DFT results

Task: estimate the DFT (r2SCAN) result for interstitial Cu at the Σ13 (510)[001] symmetric tilt grain boundary in diamond-cubic Si (most stable interstitial site, charge +1, one solute atom per 1.51 nm²) (remark: not checked against measurements; no finite-size charge correction).
Answer: E_seg relative to an interstitial site in bulk Si (negative if bound) -0.50 eV